First-principles data

Fe5Pt3Pd2 (P4/mmm), (101) surface, 10.6 Å film
functional: HSE06
density of electronic states g(E) within roughly 0.2 eV on either side of the Fermi level: 0.341 states/eV per atom
spin polarization near E_F: -28.22 %
largest local spin magnetic moment μ_spin: 3.641 μB

tetragonal HfPd2In (P4/mmm), (110) surface, slab thickness = 9.5 Å
functional: HSE06
density of electronic states g(E) within roughly 0.2 eV on either side of the Fermi level: 0.424 states/eV per atom

TaMo5 (P-3m1)
functional: r2SCAN
density of electronic states g(E) within roughly 0.2 eV on either side of the Fermi level: 0.502 states/eV per atom

La3Pd (Pnma), (100) surface, 7.2 Å film
functional: HISS
density of electronic states g(E) within roughly 0.2 eV on either side of the Fermi level: 0.989 states/eV per atom

rhombohedral Pd7Ag6 (R-3m), (10-11) surface, slab thickness = 8.8 Å
functional: HSE12s
density of electronic states g(E) within roughly 0.2 eV on either side of the Fermi level: 0.384 states/eV per atom

orthorhombic Pt5NiGe3 (Amm2)
functional: HSE06
density of electronic states g(E) within roughly 0.2 eV on either side of the Fermi level: 0.201 states/eV per atom

tetragonal TaW2Mo (P4mm), (110) surface, slab thickness = 9.0 Å
functional: PBEsol
density of electronic states g(E) within roughly 0.2 eV on either side of the Fermi level: 0.696 states/eV per atom

Sc5BiSe4 (Immm)
functional: r²SCAN+SOC
density of electronic states g(E) within roughly 0.2 eV on either side of the Fermi level: 0.562 states/eV per atom

Ta2Ge (I4/mcm), (101) surface, 8.0 Å film
functional: r²SCAN+D3(BJ)
density of electronic states g(E) within roughly 0.2 eV on either side of the Fermi level: 0.689 states/eV per atom

tetragonal CeFe2P2 (I4/mmm), (100) surface, slab thickness = 3.8 Å
functional: HSE06
remark: doubtful
density of electronic states g(E) within roughly 0.2 eV on either side of the Fermi level: 0.350 states/eV per atom

cubic InNiSb (F-43m), (110) surface, slab thickness = 8.7 Å
functional: LDA
density of electronic states g(E) within roughly 0.2 eV on either side of the Fermi level: 0.344 states/eV per atom

tetragonal Hf3Si2 (P4/mbm), (101) surface, slab thickness = 6.4 Å
functional: GAM
density of electronic states g(E) within roughly 0.2 eV on either side of the Fermi level: 0.879 states/eV per atom